Computed values

* aminated monoclinic HfO2(001), with 3.8 bridging NH2 and 3.8 bridging OH per nm², surface Hf atom (bonded to 6 O, and to O of the adsorbate; 1.6 Å below the adsorbate-free surface's top heavy atom) beside reacted W(CO)6 (turned into C6H2NO6W (with NH2 from the slab, on Hf)), coverage 0.95 per nm²: PBEsol ΔSCF on r2SCAN+rVV10 geometries (remark: its lab check passed, but had no case like this; the surface is metastable, as it has a lower form; its calibration, in a metal, may not carry over; other products may be lower; less sure for a transition metal in a compound) Hf 4f7/2 binding energy (referenced to the vacuum level of the adsorbate-free surface, calibrated to one measured line) 20.43 eV
* Pt(111) + 7.5 I/nm² (adsorbed on the bare surface), reaction 1/2 I2(g) → I(surface), periodic surface cell, 0.80 nm² in area: rev-vdW-DF2//r2SCAN+rVV10 (remark: r2SCAN+rVV10 missed its lab check; a rebuilt layer, which a real surface needn't reach; r2SCAN+rVV10's magnetism here may be an artefact) interval-averaged reaction energy (coverage from 5.0/nm² to the current coverage) -0.55 eV